DFT (PBE) run on tetragonal PtNdSi (I4₁md, tetragonal) finished: crystallographic density Dx = 9.45 g/cm3, ΔE vs. competing phases = -82 meV per atom, electronic DOS g(EF) = 0.74 per eV per atom
DFT (PBE) run on orthorhombic CrBiS₃ (Cmcm, orthorhombic) finished: magnetic moment = 0.00 μB/atom